Simulation summary

Q: What does PET-OMat-S (machine-learned potential) give for NbWC2 [Imm2, no. 44]?
A: The mixing enthalpy with respect to P-6m2 WC and P-6m2 NbC is -29.36 meV per atom.